First-principles data

Dy3Cd8 (space group #166) by r2SCAN+rVV10 => mean ε2 of the transitions between bands from 800 to 2500 nm 40.7, mean absorption of a small sphere in water from 700 to 1350 nm 4.7 μm² per μm³, mean absorption of a small sphere in water from 400 to 700 nm 14.2 μm² per μm³
TlSrCl3 (space group #63) by hybrid DFT (HSE06) => least vertical distance from the electrons' band to the next, near its edge, in HSE06, up to 5 eV 0.58 eV
ZnHfTe (space group #129) by DFT (r2SCAN) => density 8.70 g/cm³, cohesive energy 3.72 eV/atom, states at Fermi level 0.436 per eV per atom
Si3As4 (space group #215) by r2SCANh => formation energy -0.06 eV/atom
strontianite (strontium carbonate) by AMSET without the carriers' screening of phonons (r2SCAN's bands fitted to HSE06's, with spin-orbit coupling) => share of polar phonons in the pure crystal's scattering of electrons at 600 K 99 %, ratio of the best axis's peak power factor with electrons at 600 K by AMSET to the worst axis's at that doping 1.2, peak power factor with electrons at 600 K by AMSET along the best axis 1.1 μW/(cm K²), conductivity with 10¹⁹ electrons per cm³ at 600 K by AMSET 3 S/cm, mobility with 10¹⁹ electrons per cm³ at 600 K by AMSET 2 cm²/(V s)
BaAg2SnS4 (space group #23) by r2SCAN+rVV10 => lattice thermal conductivity in its best direction at 300 K by the Boltzmann equation in r2SCAN 0.98 W/(m K)
K5Li3Ti8O8(AsO4)8 (space group #1) by r2SCANh => static dielectric constant 17.0
clinosafflorite (cobalt diarsenide), (100) surface, nonmagnetic calculation by DFT (r2SCAN) => surface energy 1.10 J/m2
Ga5Ge (space group #65) by Meep, on r2SCAN => wire-grid extinction ratio at 193 nm 2.6 dB, wire-grid transmittance at 193 nm 25 %
Nd3N2 (space group P-3m1), (0001) surface by DFT (r2SCAN) => surface energy 0.79 J/m2
Zr5Te6 (space group P-3m1) by DFT (r2SCAN) => magnetic moment 0.00 μB/atom
CdSbO3 (space group #146) by DFT (r2SCAN) => formation energy -1.34 eV/atom
Ba2Ge5Si3O18 (space group #174) by hybrid DFT (HSE06) => calculated least direct gap 5.53 eV
HfSBr (space group #160) by r2SCAN+rVV10 => shear modulus 22 GPa, Young's modulus 57 GPa
Ag2SiO3 (space group P212121) by r2SCAN with the gap of HSE06, with independent particles => film's extinction coefficient k at 365 nm 0.12, film's refractive index n at 365 nm 2.23
PrCdPO (space group #166) by hybrid DFT (HSE06) (remark: 4f levels left out) => calculated least direct gap 2.11 eV